* ZrRhSi (space group Pnma): PET-OMAD-S (machine-learned potential) bulk modulus 169 GPa
* ordered In1.5Al1.5NAs2 (space group P3m1, No. 156): MACE-MPA-0 (machine-learned potential) bulk modulus 76 GPa